Computed values

Q: What does DFT-r2SCAN give for Hf1 Rh8 (space group I4/mmm, tetragonal)?
A: The width of hyperbolic range is 0.00 eV and the mean interband ε2 from 800 to 2500 nm is 84.

Task: estimate the DFT-r2SCAN result for As2 Ba1 Cu4 Sb1 (space group P4/mmm, tetragonal).
Answer: width of hyperbolic range 0.00 eV and mean interband ε2 from 800 to 2500 nm 23

Q: What does DFT-r2SCAN give for Au2 Ca8 Pd1 (space group C2/m, monoclinic)?
A: The width of hyperbolic range is 0.00 eV and the mean interband ε2 from 800 to 2500 nm is 34.

Task: estimate the DFT-r2SCAN result for Ni1 Sm1 Zn1 (space group P-62m, hexagonal).
Answer: width of hyperbolic range 0.00 eV and mean interband ε2 from 800 to 2500 nm 45

Task: estimate the DFT-r2SCAN result for In1 Ni6 Zn5 (space group Immm, orthorhombic).
Answer: width of hyperbolic range 0.00 eV and mean interband ε2 from 800 to 2500 nm 23

Q: What does DFT-r2SCAN give for Ag5 Au2 Ca4 (space group P2/m, monoclinic)?
A: The width of hyperbolic range is 0.00 eV and the mean interband ε2 from 800 to 2500 nm is 24.

Q: What does DFT-r2SCAN give for Al1 Pd2 Sn4 (space group R-3m, rhombohedral)?
A: The width of hyperbolic range is 0.00 eV and the mean interband ε2 from 800 to 2500 nm is 53.

Task: estimate the DFT-r2SCAN result for Ca2 In6 Pt1 (space group P-3m1, trigonal).
Answer: width of hyperbolic range 0.00 eV and mean interband ε2 from 800 to 2500 nm 52

Q: What does DFT-r2SCAN give for In2 Sr3 Zn1 (space group Cmmm, orthorhombic)?
A: The width of hyperbolic range is 0.00 eV and the mean interband ε2 from 800 to 2500 nm is 21.

Task: estimate the DFT-r2SCAN result for Ca4Au3Ge (space group Pmm2).
Answer: width of hyperbolic range 0.00 eV and mean interband ε2 from 800 to 2500 nm 28

Task: estimate the DFT-r2SCAN result for Pt2 Zn3 Zr1 (space group P6/mmm, hexagonal).
Answer: width of hyperbolic range 0.00 eV and mean interband ε2 from 800 to 2500 nm 23

Q: What does DFT-r2SCAN give for Cu2 La2 Mg3 (space group C2/m, monoclinic)?
A: The width of hyperbolic range is 0.00 eV and the mean interband ε2 from 800 to 2500 nm is 46.

Task: estimate the DFT-r2SCAN result for Cu2 Er2 In1 (space group P4/mbm, tetragonal).
Answer: width of hyperbolic range 0.00 eV and mean interband ε2 from 800 to 2500 nm 31

Task: estimate the DFT-r2SCAN result for YSc2Ni2 (space group P4/mbm).
Answer: width of hyperbolic range 0.00 eV and mean interband ε2 from 800 to 2500 nm 40

Task: estimate the DFT-r2SCAN result for Al7 Ca3 Zn4 (space group C2/m, monoclinic).
Answer: width of hyperbolic range 0.00 eV and mean interband ε2 from 800 to 2500 nm 47

Task: estimate the DFT-r2SCAN result for Ca2 Ge1 Pt3 Si4 (space group P-4m2, tetragonal).
Answer: width of hyperbolic range 0.00 eV and mean interband ε2 from 800 to 2500 nm 35

Q: What does DFT-r2SCAN give for Ca4 Cu1 Mg3 (space group P4/mmm, tetragonal)?
A: The width of hyperbolic range is 0.00 eV and the mean interband ε2 from 800 to 2500 nm is 10.

Task: estimate the DFT-r2SCAN result for Ca6 Cu1 In5 (space group Cmmm, orthorhombic).
Answer: width of hyperbolic range 0.00 eV and mean interband ε2 from 800 to 2500 nm 17

Task: estimate the DFT-r2SCAN result for Cu1 Ir1 Y2 (space group P4/mmm, tetragonal).
Answer: width of hyperbolic range 0.00 eV and mean interband ε2 from 800 to 2500 nm 25

Task: estimate the DFT-r2SCAN result for Mg3 Ni1 Rh2 Zn3 (space group P-62m, hexagonal).
Answer: width of hyperbolic range 0.00 eV and mean interband ε2 from 800 to 2500 nm 40

Task: estimate the DFT-r2SCAN result for Hf4 Rh3 Ru1 (space group I4/mmm, tetragonal).
Answer: width of hyperbolic range 0.00 eV and mean interband ε2 from 800 to 2500 nm 26

Task: estimate the DFT-r2SCAN result for In1 Pt2 Sr2 (space group Immm, orthorhombic).
Answer: width of hyperbolic range 0.00 eV and mean interband ε2 from 800 to 2500 nm 26

Q: What does DFT-r2SCAN give for Cu3 Si1 Y3 (space group C2/m, monoclinic)?
A: The width of hyperbolic range is 0.00 eV and the mean interband ε2 from 800 to 2500 nm is 36.

Task: estimate the DFT-r2SCAN result for La2 Pd3 Si1 (space group Pmm2, orthorhombic).
Answer: width of hyperbolic range 0.00 eV and mean interband ε2 from 800 to 2500 nm 36